Simulation summary

r2SCAN gives Ca (space group #229) a phonon-limited resistivity at 300 K along the best direction in r2SCAN, with any correction for spin-orbit coupling of 9.06 μΩ cm and a product of density and phonon-limited resistivity at 300 K of 13.9 μΩ cm g/cm³.
r2SCAN gives Mg3B5C (space group P-6m2) (spin-orbit: if heavy) a phonon-limited resistivity at 300 K along the best direction in r2SCAN, with any correction for spin-orbit coupling of 5.56 μΩ cm, a ratio of the highest to the lowest resistivity by direction in r2SCAN, with any correction for spin-orbit coupling of 1.92, a phonon-limited resistivity at 77 K by Ziman's formula in r2SCAN, with any correction for spin-orbit coupling of 0.11 μΩ cm, a rise of the phonon-limited resistivity with temperature at 300 K in r2SCAN, with any correction for spin-orbit coupling of 0.661 % per K, a Drude lifetime of the electrons at 300 K in r2SCAN, with any correction for spin-orbit coupling of 19.9 fs and a plasma energy in r2SCAN, with any correction for spin-orbit coupling of 6.09 eV.
r2SCAN gives YNiAl4Si2 (space group #166) (spin-orbit: if heavy) a phonon-limited resistivity at 300 K along the best direction in r2SCAN, with any correction for spin-orbit coupling of 13.52 μΩ cm, a ratio of the highest to the lowest resistivity by direction in r2SCAN, with any correction for spin-orbit coupling of 2.24, a phonon-limited resistivity at 77 K by Ziman's formula in r2SCAN, with any correction for spin-orbit coupling of 1.41 μΩ cm, a rise of the phonon-limited resistivity with temperature at 300 K in r2SCAN, with any correction for spin-orbit coupling of 0.411 % per K, a Drude lifetime of the electrons at 300 K in r2SCAN, with any correction for spin-orbit coupling of 23.3 fs and a plasma energy in r2SCAN, with any correction for spin-orbit coupling of 3.56 eV.
r2SCAN gives LiPdBe2 (space group #225) (spin-orbit: if heavy) a phonon-limited resistivity at 300 K along the best direction in r2SCAN, with any correction for spin-orbit coupling of 10.76 μΩ cm, a ratio of the highest to the lowest resistivity by direction in r2SCAN, with any correction for spin-orbit coupling of 1.00, a phonon-limited resistivity at 77 K by Ziman's formula in r2SCAN, with any correction for spin-orbit coupling of 1.52 μΩ cm, a rise of the phonon-limited resistivity with temperature at 300 K of 0.393 % per K, a Drude lifetime of the electrons at 300 K in r2SCAN, with any correction for spin-orbit coupling of 5.9 fs and a plasma energy in r2SCAN, with any correction for spin-orbit coupling of 8.79 eV.
r2SCAN gives In2Se (space group #164) (spin-orbit: if heavy) a phonon-limited resistivity at 300 K along the best direction in r2SCAN, with any correction for spin-orbit coupling of 32.18 μΩ cm, a ratio of the highest to the lowest resistivity by direction in r2SCAN, with any correction for spin-orbit coupling of 1.37, a phonon-limited resistivity at 77 K by Ziman's formula in r2SCAN, with any correction for spin-orbit coupling of 8.61 μΩ cm, a rise of the phonon-limited resistivity with temperature at 300 K in r2SCAN, with any correction for spin-orbit coupling of 0.341 % per K, a Drude lifetime of the electrons at 300 K of 5.8 fs and a plasma energy in r2SCAN of 4.65 eV.
r2SCAN gives NbMo2TcGa3Al17 (space group P312) (spin-orbit: if heavy) a phonon-limited resistivity at 300 K along the best direction in r2SCAN, with any correction for spin-orbit coupling of 16.25 μΩ cm, a ratio of the highest to the lowest resistivity by direction in r2SCAN, with any correction for spin-orbit coupling of 2.42, a phonon-limited resistivity at 77 K by Ziman's formula in r2SCAN, with any correction for spin-orbit coupling of 1.92 μΩ cm, a rise of the phonon-limited resistivity with temperature at 300 K in r2SCAN, with any correction for spin-orbit coupling of 0.400 % per K, a Drude lifetime of the electrons at 300 K in r2SCAN, with any correction for spin-orbit coupling of 25.0 fs and a plasma energy in r2SCAN, with any correction for spin-orbit coupling of 3.11 eV.
r2SCAN gives MgSc7N8 (space group Fm-3m) (spin-orbit: if heavy) a phonon-limited resistivity at 300 K along the best direction in r2SCAN, with any correction for spin-orbit coupling of 19.71 μΩ cm, a ratio of the highest to the lowest resistivity by direction in r2SCAN, with any correction for spin-orbit coupling of 1.00, a phonon-limited resistivity at 77 K by Ziman's formula in r2SCAN, with any correction for spin-orbit coupling of 0.59 μΩ cm, a rise of the phonon-limited resistivity with temperature at 300 K of 0.530 % per K, a Drude lifetime of the electrons at 300 K in r2SCAN, with any correction for spin-orbit coupling of 35.8 fs and a plasma energy in r2SCAN, with any correction for spin-orbit coupling of 2.63 eV.
r2SCAN predicts that Nb2GeSi2As (space group #99) (spin-orbit: if heavy) has a phonon-limited resistivity at 300 K along the best direction in r2SCAN, with any correction for spin-orbit coupling of 18.07 μΩ cm, a ratio of the highest to the lowest resistivity by direction in r2SCAN, with any correction for spin-orbit coupling of 3.52, a phonon-limited resistivity at 77 K by Ziman's formula in r2SCAN, with any correction for spin-orbit coupling of 2.50 μΩ cm, a rise of the phonon-limited resistivity with temperature at 300 K in r2SCAN, with any correction for spin-orbit coupling of 0.394 % per K, a Drude lifetime of the electrons at 300 K in r2SCAN, with any correction for spin-orbit coupling of 19.4 fs and a plasma energy in r2SCAN, with any correction for spin-orbit coupling of 3.26 eV.
r2SCAN predicts that CoNi2Be3 (space group #164) (spin-orbit: if heavy) has a phonon-limited resistivity at 300 K along the best direction in r2SCAN, with any correction for spin-orbit coupling of 3.79 μΩ cm, a ratio of the highest to the lowest resistivity by direction in r2SCAN, with any correction for spin-orbit coupling of 1.82, a phonon-limited resistivity at 77 K by Ziman's formula in r2SCAN, with any correction for spin-orbit coupling of 0.32 μΩ cm, a rise of the phonon-limited resistivity with temperature at 300 K in r2SCAN, with any correction for spin-orbit coupling of 0.451 % per K, a Drude lifetime of the electrons at 300 K in r2SCAN, with any correction for spin-orbit coupling of 48.6 fs and a plasma energy in r2SCAN, with any correction for spin-orbit coupling of 4.75 eV.
r2SCAN gives Sc2Al5Si (space group #123) (spin-orbit: if heavy) a phonon-limited resistivity at 300 K along the best direction in r2SCAN, with any correction for spin-orbit coupling of 12.73 μΩ cm, a ratio of the highest to the lowest resistivity by direction in r2SCAN, with any correction for spin-orbit coupling of 1.05, a phonon-limited resistivity at 77 K by Ziman's formula in r2SCAN, with any correction for spin-orbit coupling of 1.23 μΩ cm, a rise of the phonon-limited resistivity with temperature at 300 K in r2SCAN, with any correction for spin-orbit coupling of 0.395 % per K, a Drude lifetime of the electrons at 300 K in r2SCAN, with any correction for spin-orbit coupling of 10.6 fs and a plasma energy in r2SCAN, with any correction for spin-orbit coupling of 5.97 eV.
r2SCAN predicts that Zr2Si2AsSe (space group #99) (spin-orbit: if heavy) has a phonon-limited resistivity at 300 K along the best direction in r2SCAN, with any correction for spin-orbit coupling of 18.58 μΩ cm, a ratio of the highest to the lowest resistivity by direction in r2SCAN, with any correction for spin-orbit coupling of 8.88, a phonon-limited resistivity at 77 K by Ziman's formula in r2SCAN, with any correction for spin-orbit coupling of 2.85 μΩ cm, a rise of the phonon-limited resistivity with temperature at 300 K in r2SCAN, with any correction for spin-orbit coupling of 0.392 % per K, a Drude lifetime of the electrons at 300 K of 13.4 fs and a plasma energy in r2SCAN of 3.71 eV.
r2SCAN gives YAlC (space group #63) a phonon-limited resistivity at 300 K along the best direction in r2SCAN, with any correction for spin-orbit coupling of 14.18 μΩ cm.
r2SCAN predicts that LaZn12Al (space group #226) (spin-orbit: if heavy) has a phonon-limited resistivity at 300 K along the best direction in r2SCAN, with any correction for spin-orbit coupling of 23.16 μΩ cm, a ratio of the highest to the lowest resistivity by direction in r2SCAN, with any correction for spin-orbit coupling of 1.00, a phonon-limited resistivity at 77 K by Ziman's formula in r2SCAN, with any correction for spin-orbit coupling of 4.21 μΩ cm, a rise of the phonon-limited resistivity with temperature at 300 K in r2SCAN, with any correction for spin-orbit coupling of 0.354 % per K, a Drude lifetime of the electrons at 300 K in r2SCAN, with any correction for spin-orbit coupling of 12.3 fs and a plasma energy in r2SCAN, with any correction for spin-orbit coupling of 4.15 eV.
r2SCAN predicts that Sc2TiB4O (space group #166) (spin-orbit: if heavy) has a phonon-limited resistivity at 300 K along the best direction in r2SCAN, with any correction for spin-orbit coupling of 15.73 μΩ cm, a ratio of the highest to the lowest resistivity by direction in r2SCAN, with any correction for spin-orbit coupling of 1.69, a phonon-limited resistivity at 77 K by Ziman's formula in r2SCAN, with any correction for spin-orbit coupling of 0.57 μΩ cm, a rise of the phonon-limited resistivity with temperature at 300 K of 0.524 % per K, a Drude lifetime of the electrons at 300 K in r2SCAN, with any correction for spin-orbit coupling of 21.1 fs and a plasma energy in r2SCAN, with any correction for spin-orbit coupling of 3.56 eV.
r2SCAN predicts that TiV2Mo6 (space group P-31m) (spin-orbit: if heavy) has a phonon-limited resistivity at 300 K along the best direction in r2SCAN, with any correction for spin-orbit coupling of 6.97 μΩ cm, a ratio of the highest to the lowest resistivity by direction in r2SCAN, with any correction for spin-orbit coupling of 1.40, a phonon-limited resistivity at 77 K by Ziman's formula in r2SCAN, with any correction for spin-orbit coupling of 0.84 μΩ cm, a rise of the phonon-limited resistivity with temperature at 300 K in r2SCAN, with any correction for spin-orbit coupling of 0.390 % per K, a Drude lifetime of the electrons at 300 K in r2SCAN, with any correction for spin-orbit coupling of 13.7 fs and a plasma energy in r2SCAN, with any correction for spin-orbit coupling of 6.43 eV.
r2SCAN predicts that rock-salt ZrP (spin-orbit: if heavy) has a phonon-limited resistivity at 300 K along the best direction in r2SCAN, with any correction for spin-orbit coupling of 26.81 μΩ cm, a ratio of the highest to the lowest resistivity by direction in r2SCAN, with any correction for spin-orbit coupling of 1.00, a phonon-limited resistivity at 77 K by Ziman's formula in r2SCAN, with any correction for spin-orbit coupling of 4.55 μΩ cm, a rise of the phonon-limited resistivity with temperature at 300 K in r2SCAN, with any correction for spin-orbit coupling of 0.361 % per K, a Drude lifetime of the electrons at 300 K in r2SCAN, with any correction for spin-orbit coupling of 4.1 fs and a plasma energy in r2SCAN, with any correction for spin-orbit coupling of 6.69 eV.
r2SCAN predicts that TiN (spin-orbit: if heavy) has a phonon-limited resistivity at 300 K along the best direction in r2SCAN, with any correction for spin-orbit coupling of 16.48 μΩ cm, a ratio of the highest to the lowest resistivity by direction in r2SCAN, with any correction for spin-orbit coupling of 1.00, a phonon-limited resistivity at 77 K by Ziman's formula in r2SCAN, with any correction for spin-orbit coupling of 1.19 μΩ cm, a rise of the phonon-limited resistivity with temperature at 300 K in r2SCAN, with any correction for spin-orbit coupling of 0.435 % per K, a Drude lifetime of the electrons at 300 K in r2SCAN, with any correction for spin-orbit coupling of 4.8 fs and a plasma energy in r2SCAN, with any correction for spin-orbit coupling of 7.86 eV.
r2SCAN predicts that Y8Rh7 (space group Pm-3m) (spin-orbit: if heavy) has a phonon-limited resistivity at 300 K along the best direction in r2SCAN, with any correction for spin-orbit coupling of 18.61 μΩ cm, a ratio of the highest to the lowest resistivity by direction in r2SCAN, with any correction for spin-orbit coupling of 1.00, a phonon-limited resistivity at 77 K by Ziman's formula of 3.59 μΩ cm, a rise of the phonon-limited resistivity with temperature at 300 K in r2SCAN, with any correction for spin-orbit coupling of 0.349 % per K, a Drude lifetime of the electrons at 300 K in r2SCAN, with any correction for spin-orbit coupling of 21.7 fs and a plasma energy in r2SCAN, with any correction for spin-orbit coupling of 3.48 eV.
r2SCAN predicts that NaCa2C6S2 (space group #156) has a phonon-limited resistivity at 300 K along the best direction in r2SCAN, with any correction for spin-orbit coupling of 6.79 μΩ cm.
r2SCAN gives Mg2BC (space group #160) (spin-orbit: if heavy) a phonon-limited resistivity at 300 K along the best direction in r2SCAN, with any correction for spin-orbit coupling of 7.80 μΩ cm, a ratio of the highest to the lowest resistivity by direction in r2SCAN, with any correction for spin-orbit coupling of 1.39, a phonon-limited resistivity at 77 K by Ziman's formula in r2SCAN, with any correction for spin-orbit coupling of 0.59 μΩ cm, a rise of the phonon-limited resistivity with temperature at 300 K in r2SCAN, with any correction for spin-orbit coupling of 0.481 % per K, a Drude lifetime of the electrons at 300 K in r2SCAN, with any correction for spin-orbit coupling of 9.8 fs and a plasma energy in r2SCAN, with any correction for spin-orbit coupling of 7.61 eV.
r2SCAN predicts that LiNi3Zn2 (space group #164) (spin-orbit: if heavy) has a phonon-limited resistivity at 300 K along the best direction in r2SCAN, with any correction for spin-orbit coupling of 4.99 μΩ cm, a ratio of the highest to the lowest resistivity by direction in r2SCAN, with any correction for spin-orbit coupling of 1.29, a phonon-limited resistivity at 77 K by Ziman's formula of 0.91 μΩ cm, a rise of the phonon-limited resistivity with temperature at 300 K in r2SCAN, with any correction for spin-orbit coupling of 0.363 % per K, a Drude lifetime of the electrons at 300 K in r2SCAN, with any correction for spin-orbit coupling of 37.5 fs and a plasma energy in r2SCAN, with any correction for spin-orbit coupling of 4.92 eV.
r2SCAN predicts that Cu7Zn2Al (space group Amm2) has a phonon-limited resistivity at 300 K along the best direction in r2SCAN, with any correction for spin-orbit coupling of 3.15 μΩ cm.
r2SCAN gives La2Zn5Si3 (space group #99) (spin-orbit: if heavy) a phonon-limited resistivity at 300 K along the best direction in r2SCAN, with any correction for spin-orbit coupling of 26.79 μΩ cm, a ratio of the highest to the lowest resistivity by direction in r2SCAN, with any correction for spin-orbit coupling of 1.63, a phonon-limited resistivity at 77 K by Ziman's formula in r2SCAN, with any correction for spin-orbit coupling of 5.12 μΩ cm, a rise of the phonon-limited resistivity with temperature at 300 K in r2SCAN, with any correction for spin-orbit coupling of 0.363 % per K, a Drude lifetime of the electrons at 300 K in r2SCAN, with any correction for spin-orbit coupling of 18.1 fs and a plasma energy in r2SCAN, with any correction for spin-orbit coupling of 2.96 eV.
r2SCAN gives Nb5As4Se (space group #187) (spin-orbit: if heavy) a phonon-limited resistivity at 300 K along the best direction in r2SCAN, with any correction for spin-orbit coupling of 21.39 μΩ cm, a ratio of the highest to the lowest resistivity by direction in r2SCAN, with any correction for spin-orbit coupling of 1.45, a phonon-limited resistivity at 77 K by Ziman's formula in r2SCAN, with any correction for spin-orbit coupling of 3.32 μΩ cm, a rise of the phonon-limited resistivity with temperature at 300 K in r2SCAN, with any correction for spin-orbit coupling of 0.377 % per K, a Drude lifetime of the electrons at 300 K in r2SCAN, with any correction for spin-orbit coupling of 26.8 fs and a plasma energy in r2SCAN, with any correction for spin-orbit coupling of 2.61 eV.
r2SCAN predicts that Sc3Ti4Ge2N10 (space group #166) has a phonon-limited resistivity at 300 K along the best direction in r2SCAN, with any correction for spin-orbit coupling of 27.40 μΩ cm.
r2SCAN gives Sc4N3 (space group #12) (spin-orbit: if heavy) a phonon-limited resistivity at 300 K along the best direction in r2SCAN, with any correction for spin-orbit coupling of 14.06 μΩ cm, a ratio of the highest to the lowest resistivity by direction in r2SCAN, with any correction for spin-orbit coupling of 2.26, a phonon-limited resistivity at 77 K by Ziman's formula of 0.76 μΩ cm, a rise of the phonon-limited resistivity with temperature at 300 K in r2SCAN, with any correction for spin-orbit coupling of 0.494 % per K, a Drude lifetime of the electrons at 300 K in r2SCAN, with any correction for spin-orbit coupling of 22.5 fs and a plasma energy in r2SCAN, with any correction for spin-orbit coupling of 3.31 eV.
r2SCAN gives Li3Pd4Be16Al (space group #121) a phonon-limited resistivity at 300 K along the best direction in r2SCAN, with any correction for spin-orbit coupling of 14.72 μΩ cm.
r2SCAN predicts that LiNiAl4As2 (space group #166) (spin-orbit: if heavy) has a phonon-limited resistivity at 300 K along the best direction in r2SCAN, with any correction for spin-orbit coupling of 16.78 μΩ cm, a ratio of the highest to the lowest resistivity by direction in r2SCAN, with any correction for spin-orbit coupling of 6.33, a phonon-limited resistivity at 77 K by Ziman's formula in r2SCAN, with any correction for spin-orbit coupling of 2.46 μΩ cm, a rise of the phonon-limited resistivity with temperature at 300 K in r2SCAN, with any correction for spin-orbit coupling of 0.402 % per K, a Drude lifetime of the electrons at 300 K in r2SCAN, with any correction for spin-orbit coupling of 20.7 fs and a plasma energy in r2SCAN, with any correction for spin-orbit coupling of 3.19 eV.
r2SCAN gives Ti4C3S (space group #194) a phonon-limited resistivity at 300 K along the best direction in r2SCAN, with any correction for spin-orbit coupling of 29.10 μΩ cm.
r2SCAN gives LiCa2MgN2 (space group #160) (spin-orbit: if heavy) a phonon-limited resistivity at 300 K along the best direction in r2SCAN, with any correction for spin-orbit coupling of 7.62 μΩ cm, a ratio of the highest to the lowest resistivity by direction in r2SCAN, with any correction for spin-orbit coupling of 81.03, a phonon-limited resistivity at 77 K by Ziman's formula in r2SCAN, with any correction for spin-orbit coupling of 0.99 μΩ cm, a rise of the phonon-limited resistivity with temperature at 300 K in r2SCAN, with any correction for spin-orbit coupling of 0.415 % per K, a Drude lifetime of the electrons at 300 K in r2SCAN, with any correction for spin-orbit coupling of 80.7 fs and a plasma energy in r2SCAN, with any correction for spin-orbit coupling of 2.31 eV.
r2SCAN gives ScMgB4 (space group Pmmm) (spin-orbit: if heavy) a phonon-limited resistivity at 300 K along the best direction in r2SCAN, with any correction for spin-orbit coupling of 7.43 μΩ cm, a ratio of the highest to the lowest resistivity by direction in r2SCAN, with any correction for spin-orbit coupling of 1.63, a phonon-limited resistivity at 77 K by Ziman's formula in r2SCAN, with any correction for spin-orbit coupling of 0.28 μΩ cm, a rise of the phonon-limited resistivity with temperature at 300 K of 0.577 % per K, a Drude lifetime of the electrons at 300 K in r2SCAN, with any correction for spin-orbit coupling of 21.4 fs and a plasma energy in r2SCAN, with any correction for spin-orbit coupling of 4.80 eV.
r2SCAN gives rock-salt ZrN (space group #225) (spin-orbit: if heavy) a phonon-limited resistivity at 300 K along the best direction in r2SCAN, with any correction for spin-orbit coupling of 14.45 μΩ cm, a ratio of the highest to the lowest resistivity by direction in r2SCAN, with any correction for spin-orbit coupling of 1.00, a phonon-limited resistivity at 77 K by Ziman's formula in r2SCAN, with any correction for spin-orbit coupling of 1.39 μΩ cm, a rise of the phonon-limited resistivity with temperature at 300 K in r2SCAN, with any correction for spin-orbit coupling of 0.421 % per K, a Drude lifetime of the electrons at 300 K in r2SCAN, with any correction for spin-orbit coupling of 4.3 fs and a plasma energy in r2SCAN, with any correction for spin-orbit coupling of 8.90 eV.